First-principles data

Calculations on hydroxylated m-ZrO₂(1̄11) [4.5 bridging OH nm⁻², 0.8 OH nm⁻² → Br] (cell area 1.33 nm²) with r2SCAN+rVV10 yield an initial mean Bader charge of surface Zr later bonded to 1 added Br of 2.67 e, an average Bader charge on surface Zr atoms with 1 added Br, after surface modification of 2.62 e, an average backbond length to O before the modification for surface Zr bound to 1 of the added Br (intact backbonds only) of 2.177 Å and a mean Zr–O back-bond length after modification, intact back bonds of surface Zr bonded to 1 added Br of 2.161 Å.
Calculations on the gas-phase dissociative electron attachment e⁻ + AlH(OH) → Al(OH) + H⁻ with B2GP-PLYP-D3(BJ)//ωB97X-D3(BJ) (remark: not checked against measurements) yield a thermodynamic threshold (T = 0 K) of 0.94 eV.
Calculations on the gas-phase reaction SnH3Cl → SnH2 + HCl with transition-state theory on PBE0-D3(BJ) (remark: not checked against measurements) yield a lg(k∞/s⁻¹) at T = 200 °C of -7.0, a lg(k∞/s⁻¹) at T = 300 °C of -3.3 and a lg(k∞/s⁻¹) at T = 400 °C of -0.7.
Calculations on the reaction Nb-O + H2O → Nb-OH + H-O of one molecule with one Nb-O bond in amorphous Nb2O5 (at one 1.91 Å bond picked as typical, with the attacked Nb bonded to 5 O, and the leaving O to 2 Nb at an angle of 151° to the bond) with r2SCAN+rVV10 (remark: a learned potential made the glass; other bonds change too) yield a ZPE correction to the energy of the unreacted molecule next to the bond (relative to the free gas and bare glass) of 0.10 eV.
With r2SCAN + T-matrix and Boltzmann transport, we obtain for Cl on the P site in zinc-blende gallium monophosphide (defect charge +2, carrier-phonon scattering not included) (remark: this method missed its lab check on dopants that give free carriers; the defect's scattering is probably a little low) a number density of defects degrading the 300 K lattice thermal conductivity by 10% of 1.7e+18 per cm³ and a number density of defects degrading the 300 K lattice thermal conductivity by 50% of 3.4e+19 per cm³.
Calculations on Sc-substituted wurtzite GaN (41.7% cation-site substitution) (film orientation (0001), +2% biaxial strain, Ga₂₈Sc₂₀N₄₈ simulation cell, one quasi-random structure) with LDA (remark: not checked against measurements) yield a square of the thickness-mode electromechanical coupling factor kt of 31.0 %.
Calculations on a Zn atom (bonded to 4 O; 3.69 Å from the defect) at an O vacancy holding one H (charge -1; as H on metal; the missing O was bonded to 2 In and 1 Zn; nearest metals In at 1.6 Å, In at 1.8 Å, Zn at 2.3 Å, In at 3.2 Å and In at 3.3 Å) in amorphous In-Zn oxide (In:Zn = 1:1) with r²SCAN (remark: such values missed their lab check; a learned potential made the glass; the structure isn't a minimum in HSE06; it may ionize in a larger cell; metals trap two of the electrons, and in HSE06 such forms are almost never as stable as charge +1) yield a ⁶⁷Zn quadrupole coupling C_Q (eQV_zz/h) of -20.2 MHz and an EFG tensor asymmetry of 0.66.
With RPBE on rescaled r2SCAN geometries, we obtain for the S–vacancy complex in cubic wolfram (Im3̄m) (remark: not checked against measurements) a log10 of the vacancy-to-host-atom ratio at which half of the sulfur is trapped at 100 °C of -90.7, a log10 of the vacancy-to-host-atom ratio at which half of the sulfur is trapped at 400 °C of -50.9 and a log10 of the vacancy-to-host-atom ratio at which half of the sulfur is trapped at 800 °C of -32.4.
Calculations on the gas-phase reaction SiH3N(C(CH3)(NCH(CH3)2))(CH(CH3)2) → CH3CH(CH3)NC(CH3)NC(CH3)CH3 + SiH4 with transition-state theory on PBE0-D3(BJ) with Lindemann falloff (remark: the same calculation in ωB97M-V missed its lab check on main-group rates) yield a log10 of the pressure-dependent rate constant in s⁻¹ at 300 °C and 100 Pa of N₂ of -7.1.
Calculations on the gas-phase reaction Ge(vinyl)Cl3 → GeCl3 + vinyl with PBE0-D3(BJ) (remark: not checked against measurements) yield a bond dissociation energy at 298 K (as an enthalpy) of 341.5 kJ/mol and an entropy of reaction, ΔS_rxn (T = 298 K, P = 1 bar) of 178 J/(mol K).
With r²SCAN, we obtain for a Zn atom (with a share of the trapped electrons; neighbours O at 1.96, 2.06 and 2.07 Å; nearest metal In at 2.62 Å; 2.63 Å from the defect) at interstitial H (charge -1; as a hydroxyl; nearest metals Zn at 2.3 Å, Zn at 2.6 Å, Zn at 2.6 Å, Zn at 2.6 Å and Zn at 2.7 Å) in amorphous In-Zn oxide (In:Zn = 1:2) (remark: not checked against measurements; a learned potential made the glass; it may ionize in a larger cell; metals trap two of the electrons, and in HSE06 such forms are almost never as stable as charge +1; without the cell's charged background, about 0.2 eV higher per unit of positive charge; with the core hole its sign may differ) an initial-state Zn 1s core-level binding energy shift relative to the Zn average in the defect-free film of 0.68 eV and an initial-state Zn 1s core-level shift (CLS) from the same atom's binding energy in the pristine structure of 0.54 eV.
With r2SCAN+rVV10, we obtain for an isolated slab with 6 metal-atom layers built from bulk antipolar Pbca HfO₂ in the (100) orientation (indices for (a, b, c) = (10.0, 5.2, 5.0) Å, 1 HCl(ads) per 26 Å² on each side) (remark: not checked against measurements) a longitudinal surface stress along the 5.04 Å edge of the surface cell (negative if compressive) of -2.40 N/m, a surface stress in the in-plane direction orthogonal to the 5.04 Å edge of the surface cell (positive values tensile) of -1.12 N/m and an abs. shear surface stress (along the 5.04 Å cell axis) of 0.00 N/m.
With HSE06+rVV10 on r2SCAN+rVV10 geometries, we obtain for a single Ru atom on unsupported monolayer hexagonal BN with a six-atom ring hole passivated by 6 H, one per rim atom (adsorption geometry, 72-atom sheet under periodic boundary conditions) a highest occupied level relative to vacuum on the atom side of -5.22 eV and a lowest unoccupied molecular orbital (LUMO) energy with respect to the vacuum on the atom's side of the sheet of -1.93 eV.
Calculations on Ge on As's site at the antiphase boundary on (110) in InAs (F-43m) (after sliding sideways from the ideal structure, charge -1) with PBEsol on r2SCAN geometries (remark: not checked against measurements; the reference site may not be converged) yield a segregation energy at the site closest to the fault plane (negative = bound) of -0.342 eV.
With optB88-vdW//rev-vdW-DF2, we obtain for the reaction CH₂CCH₂* + O* → CH₂CCH* + OH* on the Ir(211) surface (remark: not checked against measurements) a reaction energy relative to isolated adsorbed species, without coadsorbate interactions of -0.06 eV.
Calculations on heavily silicon-doped β-Ga₂O₃ (C2/m) with dopants occupying 8.33% of the gallium sites (3.2×10²¹ atoms/cm³) (periodic array of neutral dopants, site beside 4 O, at the undoped r2SCAN lattice) with r²SCAN (remark: not checked against measurements) yield a change in the Fermi level's height above the CBM on including SOC (rigid bands of the undoped host filled with as many electrons) of 0.000 eV.